Simulation summary

bilayer of α-In$_2$Se$_3$-type In$_2$S$_3$ (fourfold side down) on α-In$_2$Se$_3$-type In$_2$S$_3$ (fourfold side up) sliding from AcBbA BcCaB to AcBbA CaAbC stacking, under a vertical pressure of 8 GPa, sites lettered from the bottom, anions in capitals; HSE06-D3(BJ) on r2SCAN+rVV10 geometries (remark: not checked against measurements; a layer's own planes slip at some shifts, so it may keep its form only by symmetry); change in the electrostatic potential step (vacuum above minus below): -140.9 mV; switchable 2D polarization (half the magnitude of the change in the vertical dipole per area): 0.624 pC/m
bilayer of α-In2Se3-type Al2Te3 (fourfold side down) sliding from AbBcA BaAcB to AbBcA CbBaC stacking, sites lettered from the bottom, anions in capitals; HSE06-D3(BJ) on r2SCAN+rVV10 geometries (remark: not checked against measurements; rough, as the gap is nearly or fully closed); change in the electrostatic potential step (vacuum above minus below): 5.0 mV; switchable 2D polarization (half the magnitude of the change in the vertical dipole per area): 0.022 pC/m
a bilayer of α-In2Se3-type Ga2Te3 (fourfold side down) sliding from AbBcA BcCaB to AbBcA CaAbC stacking, sites lettered from the bottom, anions in capitals; optB86b-vdW (remark: not checked against measurements; rough, as the gap is nearly or fully closed; a layer's own planes slip at some shifts, so it may keep its form only by symmetry); change in the electrostatic potential step (vacuum above minus below): 53.5 mV; switchable 2D polarization (half the magnitude of the change in the vertical dipole per area): 0.237 pC/m
PtSSe(S-Pt-Se)/SnS$_2$ on sliding AbC AbC → AbC BcA, PtSSe on top and its atoms listed from the bottom, sites lettered from the bottom, anions in capitals, strained to a common lattice; HSE06-D3(BJ) on r2SCAN+rVV10 geometries (remark: not checked against measurements); change in the electrostatic potential step (vacuum above minus below): 92.9 mV; switchable 2D polarization (half the magnitude of the change in the vertical dipole per area): 0.411 pC/m
bilayer of α-In$_2$Se$_3$-type Al$_2$Se$_3$ (fourfold side down) on α-In$_2$Se$_3$-type Al$_2$Se$_3$ (fourfold side up) sliding from AcBbA BcCaB to AcBbA CaAbC stacking, sites lettered from the bottom, anions in capitals; HSE06-D3(BJ) on r2SCAN+rVV10 geometries (remark: not checked against measurements); change in the electrostatic potential step (vacuum above minus below): -12.8 mV; switchable 2D polarization (half the magnitude of the change in the vertical dipole per area): 0.056 pC/m